Simulation summary

formula, system, method, remark, result
"Mn–Ag pair (neutral atoms, isolated)", "lowest electronic state found, classical scattering, repulsive part of the potential, vs. center-of-mass energy", scalar-relativistic Hartree-Fock, not checked against measurements, σm at 100 eV 4.30 Å²; σm at 300 eV 2.55 Å²; σm at 1000 eV 1.39 Å²; σm at 3000 eV 0.745 Å²
an isolated pair of neutral Ga and Pd atoms, "lowest electronic state found, classical scattering by the repulsive part of the potential, by centre-of-mass energy", scalar-relativistic PBE0, not checked against measurements, σm at 100 eV 4.32 Å²; σm at 300 eV 2.76 Å²; σm at 1000 eV 1.49 Å²; σm at 3000 eV 0.805 Å²
an isolated pair of neutral Sn and La atoms, "lowest electronic state found, classical scattering by the repulsive part of the potential, by centre-of-mass energy", scalar-relativistic Hartree-Fock, not checked against measurements, σm at 100 eV 6.23 Å²; σm at 300 eV 3.84 Å²; σm at 1000 eV 2.14 Å²; σm at 3000 eV 1.14 Å²
an isolated pair of neutral Ca and Xe atoms, "lowest electronic state found, classical scattering by the repulsive part of the potential, by centre-of-mass energy", scalar-relativistic PBE0, not checked against measurements, σm at 100 eV 5.30 Å²; σm at 300 eV 3.04 Å²; σm at 1000 eV 1.48 Å²; σm at 3000 eV 0.733 Å²
"F–I pair (neutral atoms, isolated)", "lowest electronic state found, classical scattering, repulsive part of the potential, vs. center-of-mass energy", scalar-relativistic PBE0, not checked against measurements, σm at 100 eV 3.24 Å²; σm at 300 eV 2.00 Å²; σm at 1000 eV 0.978 Å²; σm at 3000 eV 0.455 Å²
"O–Na pair (neutral atoms, isolated)", "lowest electronic state found, classical scattering, repulsive part of the potential, vs. center-of-mass energy", scalar-relativistic MP2, "not checked against measurements; less sure, as one determinant describes the pair poorly", σm at 100 eV 1.66 Å²; σm at 300 eV 0.869 Å²; σm at 1000 eV 0.380 Å²; σm at 3000 eV 0.140 Å²
"Y–Nb pair (neutral atoms, isolated)", "lowest electronic state found, classical scattering, repulsive part of the potential, vs. center-of-mass energy", scalar-relativistic CCSD(T), "not checked against measurements; less sure, as one determinant describes the pair poorly", σm at 100 eV 4.79 Å²; σm at 300 eV 3.08 Å²; σm at 1000 eV 1.68 Å²; σm at 3000 eV 0.868 Å²
an isolated pair of neutral S and Kr atoms, "lowest electronic state found, classical scattering by the repulsive part of the potential, by centre-of-mass energy", scalar-relativistic LDA, not checked against measurements, σm at 100 eV 3.92 Å²; σm at 300 eV 2.30 Å²; σm at 1000 eV 1.10 Å²; σm at 3000 eV 0.522 Å²
"Se–Lu pair (neutral atoms, isolated)", "lowest electronic state found, classical scattering, repulsive part of the potential, vs. center-of-mass energy", scalar-relativistic LDA, not checked against measurements, σm at 100 eV 4.69 Å²; σm at 300 eV 3.00 Å²; σm at 1000 eV 1.69 Å²; σm at 3000 eV 0.949 Å²
an isolated pair of neutral C and Cl atoms, "lowest electronic state found, classical scattering by the repulsive part of the potential, by centre-of-mass energy", scalar-relativistic Hartree-Fock, not checked against measurements, σm at 100 eV 2.04 Å²; σm at 300 eV 1.07 Å²; σm at 1000 eV 0.425 Å²; σm at 3000 eV 0.161 Å²
"Hf–Pb pair (neutral atoms, isolated)", "lowest electronic state found, classical scattering, repulsive part of the potential, vs. center-of-mass energy", scalar-relativistic ωB97M-V, not checked against measurements, σm at 100 eV 5.97 Å²; σm at 300 eV 3.87 Å²; σm at 1000 eV 2.26 Å²; σm at 3000 eV 1.32 Å²
"O–La pair (neutral atoms, isolated)", "lowest electronic state found, classical scattering, repulsive part of the potential, vs. center-of-mass energy", scalar-relativistic ωB97M-V, not checked against measurements; the basis may hold a barely bound electron too tightly, σm at 3000 eV 0.430 Å²